Computed values

formula; symmetry; theory; remark; result
MgBe2H6; C2/c; r²SCANh; the crystal is unstable; H₂ release energy 0.24 eV per molecule
HfNiH3; Cmcm; r²SCAN; -; "H₂ release energy 0.52 eV per molecule; first-stage gravimetric H₂ release capacity 0.70 %"
NaCoH4; Cmcm; r²SCAN; the crystal is unstable; H₂ release energy -0.56 eV per molecule
PrY₃H₆; R3̄m; r²SCANh; the crystal is unstable; H₂ release energy 2.29 eV per molecule
NaRuAlH₆; F4̄3m; r²SCAN; the crystal is unstable; H₂ release energy -1.06 eV per molecule
MgBeH4; Pnma; r²SCAN; the crystal is unstable; H₂ release energy 0.12 eV per molecule
Sr3CaRu2H12; P-4m2; r²SCAN; -; "H₂ release energy 2.07 eV per molecule; first-stage gravimetric H₂ release capacity 1.75 %"
K₂LiRhH₆; Fm3̄m; r²SCAN; the crystal is unstable; H₂ release energy 1.21 eV per molecule